Compound & Space group & Case & Method & Calculated energy band gap [eV] \\
\hline
Y4InSe2S & I4/mmm & - & r2SCAN+D3(BJ) & 0.00 \\
CoPdAu2Ni3 & Imm2 & - & r²SCAN & 0.00 \\
strontium metasilicate & #33 & (010) surface, 11.3 Å thick film & HSE12s & 5.55 \\
Ba3Sr2Ca & #6 & - & HSE & 0.00 \\
MgZn2SSe2 & Cm & - & HSE & 2.89 \\
Cd4S3Te & #160 & (11-20) surface, 6.3 Å thick film & HISS+SOC & 2.62 \\
InAl2As3 & #36 & (100) surface, 12.3 Å thick film & HSE12s & 2.10 \\
LaHfNbN3 & P21/m & (100) surface, 16.7 Å film & HSE & 0.00 \\
Mg2ScPd2 & #164 & (11-20) surface, 9.0 Å thick film & GGA-PBEsol & 0.00 \\
Li3CeAs2 & #164 & - & r²SCAN & 0.00 \\
Nb5Al3 & - & thin (101)-oriented layer, ~11 Å thick & GGA-PBEsol & 0.00 \\
Cd2Zn3S2Se3 & #44 & - & HISS & 2.40 \\